Relaxed structures from a DFT study of Al(EtCp)(CH3) adsorbed on Al-terminated Ni2Al3(10-11)

They can include metastable forms and reference structures, such as a clean host or a free molecule. Learned potentials proposed many of the starting structures, and made any amorphous part.

A slab (Al61C8H12Ni30), relaxed in rev-vdW-DF2 with the first 50 atoms held:
111
Lattice="11.7163 0 0 -5.5533 10.3166 0 0 0 27.5" pbc="T T F"
Al 5.361 1.13 6
Al 1.908 3.193 6
Al -1.546 5.256 6
Al 6.716 7.32 6
Al 3.262 9.383 6
Al 2.685 0.572 6.108
Al 8.154 1.882 6.054
Al -0.769 2.635 6.108
Al 4.7 3.946 6.054
Al 7.493 4.698 6.108
Al 1.246 6.009 6.054
Al 4.039 6.762 6.108
Al -2.208 8.072 6.054
Al 0.585 8.825 6.108
Al 6.055 10.136 6.054
Ni 9.837 0.777 7.418
Ni 6.383 2.841 7.418
Ni 2.929 4.904 7.418
Ni -0.524 6.967 7.418
Ni -3.978 9.031 7.418
Ni 7.162 0.221 7.528
Ni 3.708 2.284 7.528
Ni 0.254 4.348 7.528
Ni -3.2 6.411 7.528
Ni 5.063 8.474 7.528
Al 2.598 0.427 8.839
Al -0.856 2.49 8.839
Al 7.407 4.553 8.839
Al 3.953 6.617 8.839
Al 0.499 8.68 8.839
Al 5.391 1.179 8.892
Al 8.184 1.932 8.946
Al 1.937 3.243 8.892
Al 4.73 3.995 8.946
Al -1.517 5.306 8.892
Al 1.276 6.059 8.946
Al 6.746 7.369 8.892
Al -2.178 8.122 8.946
Al 3.292 9.433 8.892
Al 6.085 10.185 8.946
Ni 7.074 0.074 10.257
Ni 3.62 2.138 10.257
Ni 0.166 4.201 10.257
Ni -3.287 6.264 10.257
Ni 4.975 8.328 10.257
Ni 0.945 1.582 10.366
Ni 9.207 3.645 10.366
Ni 5.753 5.708 10.366
Ni 2.299 7.771 10.366
Ni -1.155 9.835 10.366
Al 4.648 3.874 11.639
Al 1.185 5.941 11.638
Al 5.419 1.262 11.691
Al 8.102 1.769 11.72
Al -0.83 2.494 11.716
Al 7.422 4.595 11.703
Al -1.479 5.353 11.739
Al 3.95 6.629 11.698
Al -2.271 7.98 11.699
Al 3.356 9.466 11.749
Al 6.027 10.06 11.654
Al 2.622 0.472 11.757
Al 1.947 3.295 11.773
Al 6.76 7.421 11.76
Al 0.549 8.749 11.784
Ni 9.125 3.505 13.133
Ni 6.484 2.943 13.213
Ni 5.627 5.528 13.194
Ni -0.501 7.057 13.236
Ni 2.161 7.576 13.217
Ni -1.229 9.663 13.157
Ni 9.857 0.894 13.289
Ni 0.852 1.366 13.286
Ni 2.995 4.986 13.263
Ni -3.926 9.117 13.259
Al 5.568 1.048 14.299
Al 4.568 3.599 14.388
Al -1.612 5.301 14.417
Al 1.052 5.693 14.382
Al 4.101 6.939 14.405
Al 6.753 7.29 14.44
Al 3.024 9.496 14.38
Al 5.804 9.79 14.394
Al -0.708 2.746 14.46
Al 1.96 3.14 14.466
Al 7.507 4.764 14.48
Al 2.814 0.551 14.605
Al -2.317 7.937 14.653
Al 8.168 1.985 14.765
Al 0.466 8.675 14.774
C -1.907 8.622 16.52
Al 7.288 0.41 16.583
C -0.363 8.78 16.692
C -2.428 10.041 16.699
H -3.482 10.224 16.955
H 5.506 3.021 17.157
C 4.11 0.532 17.288
H 3.038 2.369 17.337
H -2.352 7.959 17.289
H 0.068 7.977 17.31
C -0.164 10.182 17.325
H 4.018 9.886 17.575
C 3.823 1.858 17.926
C 2.963 9.84 17.883
H 2.696 8.781 18.033
C 5.02 2.787 18.12
H 0.247 10.221 18.356
H 4.705 3.736 18.578
H 5.783 2.339 18.774
H 8.428 0.034 18.858
H 3.355 1.648 18.907

A slab (Al61C8H12Ni30), relaxed in rev-vdW-DF2 with the first 50 atoms held:
111
Lattice="11.7163 0 0 -5.5533 10.3166 0 0 0 27.5" pbc="T T F"
Al 5.361 1.13 6
Al 1.908 3.193 6
Al -1.546 5.256 6
Al 6.716 7.32 6
Al 3.262 9.383 6
Al 2.685 0.572 6.108
Al 8.154 1.882 6.054
Al -0.769 2.635 6.108
Al 4.7 3.946 6.054
Al 7.493 4.698 6.108
Al 1.246 6.009 6.054
Al 4.039 6.762 6.108
Al -2.208 8.072 6.054
Al 0.585 8.825 6.108
Al 6.055 10.136 6.054
Ni 9.837 0.777 7.418
Ni 6.383 2.841 7.418
Ni 2.929 4.904 7.418
Ni -0.524 6.967 7.418
Ni -3.978 9.031 7.418
Ni 7.162 0.221 7.528
Ni 3.708 2.284 7.528
Ni 0.254 4.348 7.528
Ni -3.2 6.411 7.528
Ni 5.063 8.474 7.528
Al 2.598 0.427 8.839
Al -0.856 2.49 8.839
Al 7.407 4.553 8.839
Al 3.953 6.617 8.839
Al 0.499 8.68 8.839
Al 5.391 1.179 8.892
Al 8.184 1.932 8.946
Al 1.937 3.243 8.892
Al 4.73 3.995 8.946
Al -1.517 5.306 8.892
Al 1.276 6.059 8.946
Al 6.746 7.369 8.892
Al -2.178 8.122 8.946
Al 3.292 9.433 8.892
Al 6.085 10.185 8.946
Ni 7.074 0.074 10.257
Ni 3.62 2.138 10.257
Ni 0.166 4.201 10.257
Ni -3.287 6.264 10.257
Ni 4.975 8.328 10.257
Ni 0.945 1.582 10.366
Ni 9.207 3.645 10.366
Ni 5.753 5.708 10.366
Ni 2.299 7.771 10.366
Ni -1.155 9.835 10.366
Al 8.11 1.794 11.633
Al 4.634 3.866 11.648
Al -2.243 7.978 11.637
Al 5.995 10.049 11.627
Al 2.609 0.439 11.692
Al -0.832 2.529 11.732
Al 7.416 4.563 11.703
Al 1.183 5.915 11.668
Al 3.964 6.63 11.712
Al 0.507 8.7 11.706
Al 5.414 1.225 11.768
Al 1.958 3.276 11.793
Al -1.504 5.338 11.815
Al 6.775 7.408 11.764
Al 3.309 9.464 11.771
Ni 9.872 0.833 13.248
Ni 0.829 1.382 13.156
Ni 9.109 3.442 13.198
Ni 5.665 5.524 13.184
Ni 2.2 7.602 13.169
Ni -1.273 9.676 13.171
Ni 6.415 2.933 13.276
Ni 2.946 5.003 13.283
Ni -0.454 7.054 13.265
Ni -3.915 9.102 13.254
Al 2.699 0.64 14.445
Al 7.965 1.581 14.388
Al 4.512 3.704 14.43
Al -2.341 7.803 14.412
Al 5.901 9.848 14.394
Al 5.313 1.131 14.473
Al -0.778 2.555 14.528
Al 1.844 3.176 14.516
Al 7.556 4.756 14.456
Al 4.099 6.817 14.464
Al 6.732 7.291 14.463
Al 0.612 8.916 14.454
Al 3.255 9.343 14.486
Al -1.532 5.222 14.562
Al 1.175 5.928 14.59
Al 0.176 4.255 16.358
H 1.666 6.917 16.489
C 1.316 5.946 16.903
H 8.593 1.621 16.988
H 10.842 0.217 17.133
H 8.722 3.396 17.089
H 2.206 5.506 17.381
C -0.471 1.174 17.475
C 8.991 2.452 17.605
C -1.238 2.325 17.69
H 0.597 6.274 17.676
H 1.705 0.72 17.753
C 0.88 1.426 17.839
C -0.334 3.364 18.168
C 0.98 2.74 18.281
H 1.877 3.229 18.659
H -0.666 4.185 18.811
H 7.205 2.499 18.858
C 8.296 2.416 18.974
H 8.518 1.475 19.499
H 8.636 3.246 19.61

A slab (Al61C8H12Ni30), relaxed in rev-vdW-DF2 with the first 50 atoms held:
111
Lattice="11.7163 0 0 -5.5533 10.3166 0 0 0 27.5" pbc="T T F"
Al 5.361 1.13 6
Al 1.908 3.193 6
Al -1.546 5.256 6
Al 6.716 7.32 6
Al 3.262 9.383 6
Al 2.685 0.572 6.108
Al 8.154 1.882 6.054
Al -0.769 2.635 6.108
Al 4.7 3.946 6.054
Al 7.493 4.698 6.108
Al 1.246 6.009 6.054
Al 4.039 6.762 6.108
Al -2.208 8.072 6.054
Al 0.585 8.825 6.108
Al 6.055 10.136 6.054
Ni 9.837 0.777 7.418
Ni 6.383 2.841 7.418
Ni 2.929 4.904 7.418
Ni -0.524 6.967 7.418
Ni -3.978 9.031 7.418
Ni 7.162 0.221 7.528
Ni 3.708 2.284 7.528
Ni 0.254 4.348 7.528
Ni -3.2 6.411 7.528
Ni 5.063 8.474 7.528
Al 2.598 0.427 8.839
Al -0.856 2.49 8.839
Al 7.407 4.553 8.839
Al 3.953 6.617 8.839
Al 0.499 8.68 8.839
Al 5.391 1.179 8.892
Al 8.184 1.932 8.946
Al 1.937 3.243 8.892
Al 4.73 3.995 8.946
Al -1.517 5.306 8.892
Al 1.276 6.059 8.946
Al 6.746 7.369 8.892
Al -2.178 8.122 8.946
Al 3.292 9.433 8.892
Al 6.085 10.185 8.946
Ni 7.074 0.074 10.257
Ni 3.62 2.138 10.257
Ni 0.166 4.201 10.257
Ni -3.287 6.264 10.257
Ni 4.975 8.328 10.257
Ni 0.945 1.582 10.366
Ni 9.207 3.645 10.366
Ni 5.753 5.708 10.366
Ni 2.299 7.771 10.366
Ni -1.155 9.835 10.366
Al 8.095 1.796 11.627
Al 4.656 3.858 11.634
Al 1.181 5.93 11.647
Al 6.02 10.041 11.638
Al 2.607 0.447 11.706
Al -0.845 2.502 11.691
Al 7.431 4.592 11.732
Al 3.962 6.627 11.703
Al -2.271 7.978 11.668
Al 0.511 8.694 11.711
Al 5.409 1.211 11.771
Al 1.96 3.288 11.768
Al -1.496 5.34 11.792
Al 6.759 7.401 11.816
Al 3.322 9.471 11.764
Ni 0.827 1.423 13.171
Ni 6.419 2.896 13.248
Ni 9.092 3.446 13.155
Ni 5.655 5.506 13.198
Ni 2.212 7.587 13.184
Ni -1.254 9.666 13.169
Ni 9.901 0.849 13.255
Ni 2.961 4.996 13.276
Ni -0.506 7.067 13.281
Ni -3.908 9.117 13.266
Al 8.001 1.595 14.394
Al -0.753 2.705 14.444
Al 4.513 3.646 14.39
Al 1.058 5.766 14.429
Al 5.922 9.867 14.412
Al 2.712 0.663 14.454
Al 5.354 1.091 14.485
Al 1.861 3.194 14.473
Al 7.486 4.618 14.528
Al -1.609 5.241 14.514
Al 4.102 6.819 14.457
Al 0.646 8.881 14.464
Al 3.279 9.354 14.464
Al 6.73 7.285 14.563
Al -2.277 7.992 14.59
Al -3.277 6.32 16.356
H -1.772 8.977 16.484
C -2.14 8.015 16.901
H 5.162 3.672 17.023
H 7.409 2.272 17.125
H 5.296 5.447 17.103
H -1.261 7.568 17.392
C 7.818 3.227 17.465
C 5.569 4.509 17.626
H 9.997 2.766 17.72
C 7.057 4.378 17.694
H -2.865 8.356 17.662
C 9.175 3.474 17.816
C 7.969 5.412 18.166
C -2.434 4.786 18.263
H -1.531 5.271 18.631
H 7.645 6.227 18.822
H 3.8 4.575 18.902
C 4.892 4.491 19.004
H 5.119 3.557 19.538
H 5.242 5.328 19.625

A slab (Al61C8H12Ni30), relaxed in rev-vdW-DF2 with the first 50 atoms held:
111
Lattice="11.7163 0 0 -5.5533 10.3166 0 0 0 27.5" pbc="T T F"
Al 5.361 1.13 6
Al 1.908 3.193 6
Al -1.546 5.256 6
Al 6.716 7.32 6
Al 3.262 9.383 6
Al 2.685 0.572 6.108
Al 8.154 1.882 6.054
Al -0.769 2.635 6.108
Al 4.7 3.946 6.054
Al 7.493 4.698 6.108
Al 1.246 6.009 6.054
Al 4.039 6.762 6.108
Al -2.208 8.072 6.054
Al 0.585 8.825 6.108
Al 6.055 10.136 6.054
Ni 9.837 0.777 7.418
Ni 6.383 2.841 7.418
Ni 2.929 4.904 7.418
Ni -0.524 6.967 7.418
Ni -3.978 9.031 7.418
Ni 7.162 0.221 7.528
Ni 3.708 2.284 7.528
Ni 0.254 4.348 7.528
Ni -3.2 6.411 7.528
Ni 5.063 8.474 7.528
Al 2.598 0.427 8.839
Al -0.856 2.49 8.839
Al 7.407 4.553 8.839
Al 3.953 6.617 8.839
Al 0.499 8.68 8.839
Al 5.391 1.179 8.892
Al 8.184 1.932 8.946
Al 1.937 3.243 8.892
Al 4.73 3.995 8.946
Al -1.517 5.306 8.892
Al 1.276 6.059 8.946
Al 6.746 7.369 8.892
Al -2.178 8.122 8.946
Al 3.292 9.433 8.892
Al 6.085 10.185 8.946
Ni 7.074 0.074 10.257
Ni 3.62 2.138 10.257
Ni 0.166 4.201 10.257
Ni -3.287 6.264 10.257
Ni 4.975 8.328 10.257
Ni 0.945 1.582 10.366
Ni 9.207 3.645 10.366
Ni 5.753 5.708 10.366
Ni 2.299 7.771 10.366
Ni -1.155 9.835 10.366
Al 8.108 1.803 11.644
Al 1.2 5.929 11.636
Al -2.252 7.992 11.635
Al 6.005 10.049 11.636
Al 5.451 1.221 11.73
Al -0.851 2.497 11.703
Al 1.944 3.305 11.749
Al 4.633 3.837 11.709
Al 7.424 4.565 11.708
Al 3.966 6.659 11.711
Al 0.501 8.689 11.707
Al 2.63 0.478 11.755
Al -1.496 5.343 11.78
Al 6.78 7.41 11.755
Al 3.307 9.47 11.783
Ni 5.664 5.56 13.13
Ni 0.843 1.364 13.209
Ni 9.092 3.441 13.216
Ni 3.014 4.987 13.181
Ni 2.176 7.579 13.22
Ni -3.931 9.102 13.238
Ni -1.299 9.657 13.229
Ni 9.858 0.864 13.272
Ni 6.4 2.96 13.295
Ni -0.447 7.036 13.277
Al 5.135 1.269 14.375
Al 7.891 1.541 14.395
Al -0.664 2.729 14.418
Al 2.071 3.079 14.394
Al 1.109 5.622 14.394
Al -2.381 7.747 14.379
Al 0.634 8.994 14.415
Al 5.876 9.858 14.391
Al 7.553 4.79 14.46
Al -1.531 5.217 14.486
Al 4.047 6.758 14.507
Al 6.678 7.314 14.455
Al 3.265 9.333 14.497
Al 2.6 0.47 14.699
Al 4.74 3.991 14.761
H 0.094 1.909 16.691
Al 3.064 3.952 16.677
H -3.41 9.51 16.841
C 2.614 0.18 16.921
H -0.731 9.968 16.968
C 4.032 0.356 17.223
H 2.309 6.385 17.292
H -0.022 0.391 17.582
C 1.918 1.261 17.559
C 0.436 1.395 17.626
C 2.297 5.408 17.803
C 4.193 1.533 17.919
C 2.891 2.145 18.098
H 1.258 5.203 18.108
H 5.138 1.952 18.261
H 2.904 5.521 18.718
C -0.106 2.177 18.821
H 10.512 2.214 18.788
H 0.258 3.215 18.818
H 2.664 2.877 18.877
H 0.195 1.712 19.771
